According to RPBE on rescaled r2SCAN geometries, O bound to the Ti vacancy in AlTiN<sub>2</sub> (space group No. 141) (O next to 1 N and 1 Al, one Al atom moved from its own site to a site of Ti, host N displaced off the lattice sites, including the vacancy's formation, O taken from H2O with release of H2, removed Ti referred to the pure element) (remark: not checked against measurements; a site further from the vacancy may bind it more) has a solution energy without ZPE correction of 5.36 eV and an E<sub>sol</sub> incl. r2SCAN ZPE of 5.17 eV.